DFT results

forward step from cyclo[CCCH2CHCHCHCHCH]* to cyclo[CCCH2CCHCHCHCH]* + H* on the Al/Cu-terminated (101) surface of θ-CuAl2
functional: rev-vdW-DF2
remark: not checked against measurements
surface reaction energy ΔE, each adsorbate in its own cell: 0.86 eV

the reaction CH3C(O)2CHC(CH3)O* → CH3C(O)2CHC(CH2)O* + H* on Rh(100)
functional: rev-vdW-DF2
stretched C-H bond length in the TS geometry (bond breaking): 1.42 Å
modulus of the imaginary harmonic frequency of the transition structure on a rigid slab: 782 1/cm
Q_ads^TS (Bader, net): -1.24 e
ZPE correction to the forward barrier: -0.12 eV

oxygen vacancy (V_O) close to the interface between amorphous La2O3 and amorphous HfO2, 5.4 Å into the amorphous HfO2 from interface 1, at a site bonded to 3 Hf, Fermi level at the VBM of amorphous La2O3, against O2 molecules
functional: r²SCAN
remark: one site in one model; the carrier is trapped on other atoms nearby; not checked against measurements
defect formation energy in charge state -1: 9.96 eV

Mo(110), with half a layer of O in threefold hollows (2×1), surface Mo atom (bonded to O and 10 Mo, and to F and Cl of the adsorbate; 1.1 Å below the adsorbate-free surface's top heavy atom; one of 2 alike) beside reacted ClF3 (split into Cl (on Mo) and 3 × F (on Mo)), coverage 0.89 per nm²
functional: r2SCAN ΔSCF on r2SCAN+rVV10 geometries
remark: its lab check passed, but had no case like this; other products may be lower
Mo 3d5/2 binding energy (referenced to the Fermi level, calibrated to one measured line): 228.35 eV
XPS chemical shift of Mo 3d5/2 from the substrate component: 0.45 eV
initial-state Mo 3d5/2 chemical shift referenced to the substrate signal: 0.57 eV
final-state term of ΔEB(Mo 3d5/2) relative to the substrate peak: -0.12 eV

HF-mediated Si–N bond cleavage in the Si(OH)3-NHSiH3 cluster model of SiN_x in water, 1 further explicit water, etchant at 1 mol/L, associative path
functional: ωB97M-V/C-PCM//B3LYP-D4
remark: this method missed its lab check; the change with temperature is unreliable; ωB97M-V's Si-N barriers are far below those from measured etch rates
log10(k_Eyring/s⁻¹) per bond at 80 °C with 1 mol/L etchant: 1.8

In-Ga-Zn oxide (amorphous, 1:1:2 metal atomic ratio), In atom (with a share of the trapped electrons; neighbours O at 2.11, 2.14, 2.29 and 2.30 Å; nearest metal Ga at 2.67 Å; 1.62 Å from the defect) at an O vacancy (charge 0; the missing O was bonded to 1 In, 1 Ga and 2 Zn; nearest metals Ga at 1.6 Å, In at 1.6 Å, Zn at 2.7 Å, Zn at 2.9 Å and Ga at 3.1 Å)
functional: HSE06 ΔSCF on r2SCAN geometries
remark: not checked against measurements; a learned potential made the glass
In 3d core-level binding energy shift relative to the In average in the defect-free film: -0.23 eV

a-In-Ga-O (cation ratio In:Ga = 1:1), Ga atom (bonded to 5 O at 1.89 to 2.00 Å), defect-free, quenched sample 7
functional: r2SCAN with semicore states
remark: such values missed their lab check; a learned potential made the glass
C_Q (e²qQ/h) of ⁷¹Ga: -23.2 MHz

diffusion of the interstitial H along the coincidence interface of Si-terminated CoSi2(111) with bcc Ta(110), matched at 5:8 surface cells, rotated by 24.7°, Ta strained by 0.5% and -1.5%
functional: r²SCAN
remark: this method missed its lab check; an idealized interface; the defect probably lies lower away from the interface
defect formation energy at the boundary minus that of the same defect in bulk CoSi2: -1.05 eV

a-InGaZnO4 at a low density of 4.75 g/cm³, Ga atom (bonded to 4 O; to 5 O without the defect; 2.52 Å from the defect) at an O vacancy (charge +2; the missing O was bonded to 2 Ga and 2 Zn; nearest metals Ga at 1.7 Å, Zn at 2.1 Å, Ga at 2.5 Å, Zn at 2.7 Å and Ga at 3.1 Å)
functional: HSE06 on r2SCAN geometries
remark: such values missed their lab check; a learned potential made the glass; includes a lasting rearrangement of the glass
C_Q (e²qQ/h) of ⁷¹Ga: -8.7 MHz

Si(111), with one Cl on each top Si atom, F atom (bonded to Si of the surface; F-surface Si 1.64 Å) of reacted XeF2 (split into Xe (with no bond to the surface) and 2 × F (on Si)), coverage 0.87 per nm²
functional: r2SCAN+rVV10
remark: other products may be lower
vertical distance above the highest heavy atom of the adsorbate-free surface: -3.8 Å

S at the CSL interface of Ru(0001) with two graphene layers, substituting for Ru 1.2 Å from the interface plane, one solute atom per 0.82 nm², matched at 13:16 surface cells, rotated by 13.9°, graphene strained by -1% and -1%
functional: r2SCAN+rVV10
remark: not checked against measurements; an idealized interface, with no sites tried inside the graphene
dopant or impurity segregation energy, bulk Ru substitutional site as zero (negative if trapped): -2.50 eV

La- and V-codoped o-HfO2 (Pca2₁), La at 9.38% and V at 9.38% of the cation sublattice, stress-free, one quasi-random Hf26La3V3O64 cell
functional: PBEsol
remark: not checked against measurements; the polar phase is strongly distorted
a: 5.361 Å
lattice constant b: 5.044 Å
unit-cell dimension along the c axis: 5.095 Å

cubic Sc2O3, scandium vacancy, on the Sc site with 6 O neighbours at a mean 2.12 Å, net spin 1 μB at charge 0 and 0 μB at charge -1
functional: HISS
remark: one charge is never the lowest (negative U); such values missed their lab check
0 K emission peak width (FWHM) for capture of a CBM electron by the 0 charge state: 0.72 eV

an extra Ru atom in amorphous GeO2, charge +3, Fermi level at mid-gap, mean over cells' lowest sites
functional: r2SCAN+rVV10 on r2SCAN geometries
remark: not checked against measurements; a learned potential made the glass
solution energy referenced to bulk Ru: 3.84 eV
solution energy relative to a free Ru atom: -2.83 eV

amorphous Ga2O3 (a-Ga2O3), O atom (neighbours Ga at 1.89 Å (which has 4 O), Ga at 1.91 Å (4 O), Ga at 2.01 Å (5 O); 1.68 Å from the defect) at an O vacancy (charge +2; the missing O was bonded to 3 Ga; nearest metals Ga at 1.6 Å, Ga at 2.0 Å, Ga at 2.1 Å, Ga at 3.6 Å and Ga at 3.6 Å), 1 eV broadening, energy scale calibrated to ZnO's measured peak
functional: r2SCAN with half a core hole
remark: not checked against measurements; a learned potential made the glass; includes a lasting rearrangement of the glass
σ_peak (O K-edge absorption, 1st of 3 peaks): 1.36 Mb
σ_peak (O K-edge, 2nd of 3 peaks): 0.64 Mb
O K-edge absorption cross section at the 3rd of 3 peaks: 0.45 Mb

RhAl [Pm-3m], Fe migration by the vacancy mechanism, on Rh's site, paired with a vacancy of Rh
functional: r²SCAN
remark: this method missed its lab check; an upper bound
activation energy of diffusion at a fixed vacancy concentration: 3.51 eV

Ga dangling bond (backed by two As and one O) with added OH near the interface of Al2O3 on Ga-terminated GaAs(001), 0.7 Å into the GaAs from interface 1, the upper cation-terminated (001) face of GaAs against Al2O3
functional: HISS
remark: one site in one model; shallow levels aren't counted; a lower structure may be missing; the passivant also bonds to other atoms; its depth differs with its charge
lowest-energy charge state over the entire GaAs bandgap: 0.00 e

Mn on the Si sublattice at the Σ5 (310)[001] symmetric tilt GB of CoSi2 with the fluorite structure, substituting for Si on the boundary plane, one solute atom per 0.89 nm²
functional: r²SCAN
remark: not checked against measurements
ΔE_seg from a substitutional site in bulk CoSi2 (negative = attractive): -0.99 eV

RuTi [Pm-3m, No. 221], osmium diffusion by exchange with a vacancy, on Ti's site, paired with a vacancy of Ti, rich limits set by the pure elements or spontaneous vacancies, ignoring other compounds
functional: PBEsol on r2SCAN geometries
remark: the same calculation in r2SCAN missed its lab check; may not be converged with the cell's size; an upper bound; diffusion in real samples may be far faster
Ea for diffusion, equilibrium cv, Ru-rich: 4.95 eV
Ea for diffusion, equilibrium cv, Ti-rich: 6.46 eV

bare rutile SnO2(110), surface Sn atom (bonded to 5 O, and to F of the adsorbate; 1.5 Å below the adsorbate-free surface's top heavy atom) beside reacted MoF6 (split into F5Mo (on O and Sn) and F (on Sn)), coverage 0.78 per nm²
functional: HSE06 ΔSCF on r2SCAN+rVV10 geometries
remark: its lab check passed, but had no case like this; its calibration, in a metal, may not carry over; other products may be lower; less sure, as electrons probably drifted into a level that the hole pulls down
Sn 3d5/2 binding energy (referenced to the vacuum level of the adsorbate-free surface, calibrated to one measured line): 493.90 eV

amorphous Ga-Zn oxide (Ga:Zn = 1:1), Ga atom (neighbours O at 1.89, 1.96, 2.10, 2.17 and 2.27 Å; H at 1.63 Å; nearest metal Ga at 2.97 Å; 1.63 Å from the defect) at interstitial H (charge -1; as H on metal; nearest metals Ga at 1.6 Å, Zn at 2.2 Å, Ga at 2.5 Å, Zn at 2.9 Å and Zn at 3.0 Å)
functional: HSE06 on r2SCAN geometries
remark: such values missed their lab check; a learned potential made the glass; usually not the lowest form at this charge; the sign means little, as η is near 1
C_Q (e²qQ/h) of ⁷¹Ga: 34.4 MHz
quadrupolar asymmetry parameter ηQ: 0.97

an antiparallel bilayer of GaSe-type AlS on PtS2 in AbC BaaB stacking, sites lettered from the bottom, anions in capitals, strained to a common lattice
functional: optB86b-vdW
remark: not checked against measurements
energy relative to AbC AccA stacking: 3.51 meV per unit cell
interlayer gap Δz between the interfacial atomic planes: 3.052 Å
potential step (top vacuum minus bottom vacuum): 155.2 mV
interlayer C-mode frequency (rigid-layer approximation): 19.4 1/cm
interlayer breathing mode of rigid layers: 35.7 1/cm

aqueous cleavage of the Si-O bond of Si(CH3)3-OSi(OH)3 (a cluster model of a silylated oxide or low-k film) by two HF, 3 further explicit waters, etchant at 1 mol/L, its parts already together, direct path with no adduct
functional: r2SCAN-D4/SMD//B3LYP-D4
remark: this method missed its lab check
G_rel of the reactant complex (RC) at 25 °C, with the infinitely separated reactants set to zero: 12.9 kJ/mol

one Zr-for-Si substitution 2.5 Å deep in tetragonal WSi2(112) with Si termination
functional: rev-vdW-DF2
remark: metastable, as a structure with a displaced host atom lies lower
height of Zr relative to the top atomic plane of the clean surface: -2.43 Å
shift of Zr from its lattice site: 0.19 Å
r(Zr–nearest Si): 2.65 Å
r(Zr–nearest W): 2.71 Å
atoms-in-molecules (AIM) charge of zirconium: 1.24 e
largest shift in a host atom's position: 0.61 Å